First-principles data

SrPt2Ge2 in I4/mmm was studied in r2SCAN, where its computed band gap equals 0.00 eV. Within HSE06, 2H-tungsten disulfide is found to have a computed band gap of 1.53 eV. Measurements on it find a band gap of 1.4 eV (2H, bulk, indirect). Within HSE06, InAl2N3 in Cmc21 is found to have a computed band gap of 3.54 eV. Ca2InSbTe4 in Cmmm was studied in r²SCAN+rVV10, where its computed band gap equals 0.00 eV.